Calculated properties

Within r2SCAN, tetragonal Pt2CuZn [No. 139] is found to have a N(E) within ~0.2 eV of EF of 0.337 states/eV per atom, an average vF of 8.379 10⁵ m/s, a direction-averaged Drude plasma frequency of 7.151 eV, a basal-plane Drude plasma energy ħω_p of 6.974 eV, an unscreened plasma frequency along c of 7.492 eV and an orientationally averaged ρλ figure of merit of 9.041 10⁻¹⁶ Ω m².